Calculated properties

* Al2Au [Fm-3m], on the lattice of Al2Cu: PBE (remark: without LO-TO splitting) top zone-centre optical mode 332 cm⁻¹
* CoPdNi2 [R3m]: PBE unit cell dimension a 2.599 angstrom, c 25.00 angstrom, calculated density 9.631 g/cc, mean distance to the closest neighbouring atom 2.503 angstrom
* WRuO4 [P-6m2]: HSE06 largest single-site spin moment (m_max) 1.086 μB
* aluminum sulfide (Al2S3) [P-3m1]: PBEsol+D3(BJ) theoretical minimum vertical band gap 1.748 eV; vs measured: Al2S3 (P61): band gap = 4.1 eV